formula	space group	case	functional	remark	result
PtAg5	P4/mmm	(110)-oriented surface, 4.0 Å film	DFT (r2SCAN)	doubtful	DOS near E_F (about ±0.2 eV) 0.407 states/eV per atom
Nb2WMoC4	P3m1	-	HISS	-	DOS near E_F (about ±0.2 eV) 0.346 states/eV per atom
Na2IrO4	C2/m	(001)-oriented surface, 5.2 Å film	DFT (PBEsol)	-	DOS near E_F (about ±0.2 eV) 0.644 states/eV per atom; spin polarization near E_F 96.29 %; maximum local spin moment 0.450 Bohr magnetons
Tc2P3	-	thin film exposing the (100) face, about 10 Å thick, with Sb for the outermost P	HSE12	-	DOS near E_F (about ±0.2 eV) 0.267 states/eV per atom
Ca4Zn2Al	R-3m	(0001)-oriented surface, 8.4 Å film	DFT (r2SCAN)	-	DOS near E_F (about ±0.2 eV) 0.617 states/eV per atom
Ag	Fm-3m	(311)-oriented surface, 4.9 Å film	DFT (r2SCAN)	-	DOS near E_F (about ±0.2 eV) 0.260 states/eV per atom
RhCu5Al6	Cmmm	(010) surface, 12.6 Å film	HISS	-	DOS near E_F (about ±0.2 eV) 0.184 states/eV per atom
TaSn2	I4/mcm	(101)-oriented surface, 4.3 Å film	MS-PBEl	doubtful: the cells may differ in a second way, such as a distortion that only some of them made, so their differences needn't come from the stated change	DOS near E_F (about ±0.2 eV) 0.766 states/eV per atom